Calculated properties

Compound, Symmetry, Method, net spin moment [μ_B/atom]
Hf5N4Te4, No. 10, PBEsol, 0.00
Sr4HgAs2S2, No. 139, r²SCAN, 0.00
VCoGe, Pnma, r²SCAN, 0.00
RuO4, No. 217, r²SCAN, 0.00
Hf3ZrCN3, No. 221, r²SCAN, 0.00
SrLa7GaAl7O24, No. 146, r²SCAN, 0.00
spinel ZnAl2S4, -, HSE06, 0.00
VMoC, P3m1, r²SCAN, 0.00
CdBeSeS, No. 9, r²SCAN+rVV10, 0.00
Cu2NiSn, No. 31, HSE06, 0.00
HfPd5Sb2, No. 139, r²SCAN, 0.00
CuZn10GaS12, No. 8, r²SCANh, 0.00
Y2BiO3Cl3, No. 11, PBE0, 0.00
Sr3MoO6, No. 1, r²SCAN, 0.00
Ta3Cd, No. 129, r²SCAN, 0.00
Cs2Cd3S5, No. 5, r²SCANh, 0.00
LiCuO2, No. 141, r²SCAN+U, 0.00
K2MgSnS4, I-42m, r²SCAN+rVV10, 0.00
Fe3Co4Ga, No. 123, r²SCAN, 1.87
Ag8In8AsTe7S7At, P1, HSEsol, 0.00
CaMg2AsP, No. 156, r²SCAN, 0.00
Na2CN2, No. 12, r²SCAN, 0.00
FeNb2O3, No. 123, PBEsol, 0.00
RaTiN2, No. 64, r²SCAN+rVV10, 0.00